1. Sr-Hg compound SrHg2 (space group Imma, #74), (011)-oriented surface, top layer Hg, then Sr: DFT (r2SCAN) directionally averaged tensile surface stress 0.4 N/m
2. rock salt columbium carbide (space group Fm-3m, #225), (100)-oriented surface, top layer NbC, then NbC: DFT (r2SCAN) directionally averaged tensile surface stress 2.7 N/m
3. Bi6WO12 (bismuth tungsten oxide) (space group R-3, #148), (14-50)-oriented surface, top layer 2 Bi (out of Bi6WO4), then 2 O, 2 O, Bi4WO4 (out of Bi6WO4) and 2 O: DFT (r2SCAN) directionally averaged tensile surface stress 0.4 N/m
4. ordered Ag2Te0.5S2.5 (space group I4/m, #87), (001)-oriented surface, top layer Ag4TeS5, then Ag4TeS5: DFT (r2SCAN) directionally averaged tensile surface stress 0.9 N/m
5. Mn-Al compound Mn2Al3 (space group P4132, #213), (110)-oriented surface, top layer a half-occupied layer of Al, then Al: DFT (r2SCAN) directionally averaged tensile surface stress 0.9 N/m
6. MoSrAsO6 (space group P312, #149), (2-1-12)-oriented surface, top layer O, then O, O and SrMoAs: r2SCAN+U directionally averaged tensile surface stress 0.6 N/m
7. Rb2AgVS4 (space group Fddd), (001) surface, ending in Rb over 2 S: r2SCAN+rVV10 directionally averaged tensile surface stress 0.2 N/m
8. ordered In0.875Al0.125As (space group F-43m, #216), (100)-oriented surface, top layer a half-occupied layer of In, then 4 As: r2SCAN+rVV10 directionally averaged tensile surface stress 0.4 N/m
9. TiBi2 (space group Fddd), (010) surface, ending in Bi over Ti2Bi2: DFT (r2SCAN) directionally averaged tensile surface stress 1.7 N/m
10. SrRu2As2 (strontium ruthenium arsenide) (space group I4/mmm, #139), (103)-oriented surface, top layer Ru, then As: DFT (r2SCAN) directionally averaged tensile surface stress 0.9 N/m
11. Ru3Sn7 (space group Im-3m), (111) surface, ending in Sn over Ru3Sn3: DFT (r2SCAN) directionally averaged tensile surface stress 0.8 N/m
12. Cu5Sn2S7 (copper tin sulfide) (space group C2, #5), (001)-oriented surface, top layer a half-occupied layer of Cu, then S: DFT (r2SCAN) directionally averaged tensile surface stress -0.2 N/m
13. La-Ni-Ga compound La5NiGa2 (space group Pbam, #55), (010)-oriented surface, top layer a half-occupied layer of LaNi, then La: DFT (r2SCAN) directionally averaged tensile surface stress 0.8 N/m
14. YIrSn (space group Pnma), (001) surface, ending in Y over Ir: DFT (r2SCAN) directionally averaged tensile surface stress 1.5 N/m
15. Rb4P2S6·6H2O (space group P21/c, #14), (010)-oriented surface, top layer RbO, then SH2: DFT (r2SCAN) directionally averaged tensile surface stress 0.2 N/m
16. CoAsS (cobalt arsenide sulfide) (space group Pmn21, #31), (010)-oriented surface, top layer S, then Co: DFT (r2SCAN) directionally averaged tensile surface stress -0.4 N/m
17. Ni-Cu compound Ni3Cu (space group Pm-3m, #221), (110)-oriented surface, top layer a half-occupied layer of Ni, then NiCu: DFT (r2SCAN) directionally averaged tensile surface stress 2.3 N/m
18. Y2Pd5Si2 (yttrium palladium silicide) (space group P4/mmm, #123), (101)-oriented surface, top layer a half-occupied layer of YPd, then Pd: DFT (r2SCAN) directionally averaged tensile surface stress 0.8 N/m
19. BaPt2Sb2 (space group C2/m), (110) surface, ending in Sb over BaPtSb: DFT (r2SCAN) directionally averaged tensile surface stress 1.6 N/m
20. KNbPdTe3 (potassium niobium palladium telluride) (space group P21/m, #11), (100)-oriented surface, top layer K, then Te: r2SCAN+rVV10 directionally averaged tensile surface stress -0.1 N/m
21. Cr3Si4 (chromium silicide) (space group I4/mmm, #139), (101)-oriented surface, top layer Si, then Cr, Si, Cr, Si and Cr: DFT (r2SCAN) directionally averaged tensile surface stress 2.4 N/m
22. EuAu3(CN)6·3H2O (space group P63/mcm, #193), (10-10)-oriented surface, top layer a half-occupied layer of Au, then 2 H: r2SCAN+rVV10 directionally averaged tensile surface stress 0.0 N/m
23. Sc-Ir-Pt compound Sc2IrPt (space group P4/mmm, #123), (102)-oriented surface, top layer Sc2IrPt, then Sc2IrPt: DFT (r2SCAN) directionally averaged tensile surface stress 2.6 N/m
24. Ge5Te6 (space group C2/m, #12), (010)-oriented surface, top layer a half-occupied layer of GeTe2, then Ge: r2SCAN+rVV10 directionally averaged tensile surface stress 0.1 N/m
25. BaRh2Si9 (barium rhodium silicide) (space group C2/c, #15), (001)-oriented surface, top layer Si, then 2 Si: DFT (r2SCAN) directionally averaged tensile surface stress 0.4 N/m
26. Ti (space group Cmcm), (001) surface, ending in Ti over Ti: DFT (r2SCAN) directionally averaged tensile surface stress 0.1 N/m
27. ordered Sc2Te2.5Se0.5 (space group C2/m, #12), (100)-oriented surface, top layer ScTe2, then Sc2TeSe: r2SCAN+rVV10 directionally averaged tensile surface stress 0.0 N/m
28. Li2Cs2GeO4 (space group P-1, #2), (010)-oriented surface, top layer CsO, then Li: DFT (r2SCAN) directionally averaged tensile surface stress 0.4 N/m
29. Zr3NiO (zirconium nickel oxide) (space group Cmcm, #63), (010)-oriented surface, top layer a half-occupied layer of O, then Zr: DFT (r2SCAN) directionally averaged tensile surface stress 0.8 N/m
30. Bi2SnTe4 (bismuth tin telluride) (space group R-3m, #166), (10-17)-oriented surface, top layer a half-occupied layer of Bi2SnTe2, then Te: r2SCAN+rVV10 directionally averaged tensile surface stress 0.1 N/m
31. HoPd2Ge2 (holmium palladium germanide) (space group I4/mmm, #139), (101)-oriented surface, top layer a half-occupied layer of Ho, then Pd: DFT (r2SCAN) directionally averaged tensile surface stress 1.0 N/m
32. ZnCa2SbN (space group P4/mmm, #123), (100)-oriented surface, top layer a half-occupied layer of CaSb, then CaZnN: DFT (r2SCAN) directionally averaged tensile surface stress 0.1 N/m